Computed values

| formula | symmetry | case | theory | hole mass (harmonic mean over directions) [m_e] |
|---|---|---|---|---|
| SnBr2 | Pnma, No. 62 | uniaxial [001] strain of +3% | MS1 | 1.558 |
| TlIn2RbSe4 | P-6m2, No. 187 | - | LDA | 0.724 |